crystal; space group; system; functional; remark; ⟨τ_ph-def⁻¹⟩ at 1.5 THz (IFC perturbation only) [ns⁻¹]; ⟨τ_ph-def⁻¹⟩ at 2 THz (IFC perturbation only) [ns⁻¹]; ⟨τ_ph-def⁻¹⟩ at 3 THz (IFC perturbation only) [ns⁻¹]; ⟨τ_ph-def⁻¹⟩ at 4 THz (IFC perturbation only) [ns⁻¹]; ⟨τ_ph-def⁻¹⟩ at 6 THz (IFC perturbation only) [ns⁻¹]; ⟨τ_ph-def⁻¹⟩ at 8 THz (IFC perturbation only) [ns⁻¹]
cubic BAs; F4̄3m; Sb_B center, q = +2, n_def = 1 × 10²⁰ cm⁻³, no scattering by free carriers; PBEsol (partly with r2SCAN force constants) + T-matrix and Boltzmann transport; "the same calculation in r2SCAN missed its lab check on dopants that give free carriers; from a small supercell, whose images affect the defect strongly"; 0.19; 0.73; 8.3; 100; 46; 26